{"formula": "BeGeP2", "sg": "I-42d", "case": "-3% uniaxial strain along [001]", "xc": "SCAN", "computed band gap [eV]": 0.9}